DFT results

According to LAK on r2SCAN geometries, an O atom (bonded to 2 In and 2 Ga at 1.86 to 2.40 Å) in a-InGaZnO4 cooled at a rate of 3 × 10¹² K/s (pristine, quenched model 4) (remark: such values missed their lab check; a learned potential made the glass) has a quadrupole coupling C_Q of ¹⁷O of 4.27 MHz.